[r²SCAN+rVV10] OH-terminated α-cristobalite SiO2(101), 4.9 single SiOH/nm², reaction O-SiH(NMe2)2* + H2O2 → O-Si(NMe2)2(OH)* + H2O (oxidant's insertion; following O-H* + SiH(NMe2)3 → O-SiH(NMe2)2* + HNMe2; the grafted Si is bonded to one O of the surface), 1.63 nm² simulation cell: qB(reacting Si, TS) = 3.11 e
[r²SCAN+rVV10] amorphous Si3N4 surface with 4.3 NH2 nm⁻² and 4.3 NH nm⁻², reaction [C5HF6O2]* + MoO2Cl2 → Cl* + [C5HF6O2]MoO2Cl at a full inhibitor layer of hexafluoroacetylacetone (enol) (bound by Hhfac + NH2* → C5HO2F6* + NH3; 1.7 per nm²), less one molecule per cell,, 1.16 nm² periodic slab model (remark: one patch of a glass that a learned potential made; the slab has a lower form): QTAIM charge of the reacting Si atom at the transition state = 3.04 e, QTAIM charge of the reacting O atom at the transition state = -1.23 e, QTAIM charge of the reacting Mo atom at the transition state = 2.58 e, QTAIM charge of the reacting Cl atom at the transition state = -0.60 e